Calculated properties

SiI₂ adsorbate on delta-Ni₂Si(100) indexed with b < a < c, Ni termination, precovered with Si at 13.4 nm⁻², 1.05 nm² cell | rev-vdW-DF2 (remark: this method missed its lab check on clean surfaces; the surface itself rearranges) | adsorption energy (negative if bound) -2.31 eV
shorted FeCAP made of (001)-oriented Pca21 Hf₀.₅Zr₀.₅O₂ and (100)-oriented, oxygen-terminated IrO₂ electrodes, 8 cation planes thick, ordered alloy, rutile IrO2 strained to fit the film, abrupt single-domain model, polarization counted from cubic fluorite, with 1/2 O removed for each outermost cation at its top interface, polarized toward the top interface, at the interface that the polarization points away from | r2SCAN+rVV10 (remark: not checked against measurements; an electrode reconstructed; the film became distorted at an interface; the film reconstructed here) | areal density of contacts from the film's Hf to the electrode's O 6.3 per nm² | shortest length of contacts from the film's Hf to the electrode's O 2.14 Å | mean length of contacts from the film's Hf to the electrode's O 2.39 Å | areal density of contacts from the film's Zr to the electrode's Ir 7.6 per nm² | shortest length of contacts from the film's Zr to the electrode's Ir 2.88 Å | mean length of contacts from the film's Zr to the electrode's Ir 3.38 Å